DFT results

hexagonal gallium nitride, Mn-vacancy pair (Mn_Ga–V_N), charge +2, spin 3/2, about Cs symmetry, nucleus: Ga with 4 N at 1.93 to 1.99 Å, 3.17 Å from the atom with the most spin, mean of 2 alike by DD-PBE0 on HSE06 geometries (remark: may be spin-contaminated; the isotropic part lacks core polarization) → isotropic hf interaction constant a of ⁶⁹Ga 22.0 MHz, axial hyperfine coupling constant b of ⁶⁹Ga (with A∥ = a + 2b) 1.58 MHz
beta-gallium oxide, Zn-H pair (Zn_Ga–H_i), charge +1, spin 1/2, on the Ga site with 4 O at a mean 1.84 Å, about C1 symmetry, nucleus: Ga with 6 O at 1.92 to 2.06 Å, 2.04 Å from the atom with the most spin by r2SCAN on HSE06 geometries (remark: the isotropic part lacks core polarization; in a test radical the isotropic part was over 25% off the all-electron value) → isotropic hf interaction constant a of ⁶⁹Ga -46.2 MHz, axial hyperfine coupling constant b of ⁶⁹Ga (with A∥ = a + 2b) -0.45 MHz